Simulation summary

| compound | space group | method | remark | enthalpy of mixing ΔH_mix from the R-3m end members Y2CSe and La2CSe [meV per atom] |
|---|---|---|---|---|
| LaY5C3Se3 | Cm | r2SCAN+SOC | doubtful: it includes the strain energy of another functional's geometry | 18.58 |